crystal, space group, theory, result
Mo-Rh-Pt compound MoRh4Pt2, P1, DFT (r2SCAN), average net Bader charge per Mo atom 1.16 e; average net Bader charge per Rh atom -0.06 e; average net Bader charge per Pt atom -0.45 e
Ba-Pd-Sn compound BaPdSn4, Cmcm, DFT (r2SCAN), bare Drude plasma energy 4.65 eV; unscreened plasma energy (minimum over polarisation directions) 4.50 eV; lowest plasmon energy ħω_pl 12.03 eV; localized surface plasmon resonance quality factor −ε_1/ε_2 at 633 nm 0.73; solar absorptance of an opaque sample 30 %; T_vis of a 10 nm film 23 %
Li2In2Se3S, C2, r²SCAN+rVV10, shortest Li–S distance 2.41 Å; shortest In–S distance 2.49 Å; shortest Li–Se distance 2.53 Å
KPrGeS4, P21, r²SCAN+rVV10, heat of formation -1.48 eV atom⁻¹